First-principles data

| crystal | space group | system | theory | r2SCAN BTE 4ph share of heat-carrying phonon scattering at room temperature [%] | r2SCAN BTE mean free path Λ_50 at 50% thermal conductivity accumulation at room temperature [nm] |
|---|---|---|---|---|---|
| NaAgF4 (sodium silver fluoride) | I4/mcm | temperature: 300 | r2SCAN | 17 | 10.4 |
| delafossite CuCoO2 | R-3m | temperature: 300, grain: 20 | r2SCAN | 12 | 138.7 |
| disodium selenate | Fddd | temperature: 300 | r2SCAN | 22 | 9.3 |
| RhBO3 | R-3c | temperature: 300, grain: 20 | r2SCAN | 3 | 153.1 |